Calculated properties

Q: What does r²SCAN give for tetragonal Y4ScSe5 [I4/mmm]?
A: The ε′(633 nm) is -4.9 and the Im(ε) at 633 nm is 2.4.

Q: What does r²SCAN give for hexagonal YNi2Ga3 [P6/mmm]?
A: The ε′(633 nm) is -5.3 and the Im(ε) at 633 nm is 18.

Task: estimate the r²SCAN result for Mg5Cu4Zn [P4/mmm].
Answer: ε′(633 nm) -28 and Im(ε) at 633 nm 18

Task: estimate the r²SCAN result for hexagonal La2PtCuGe2 [P-6m2].
Answer: ε′(633 nm) -4.2 and Im(ε) at 633 nm 10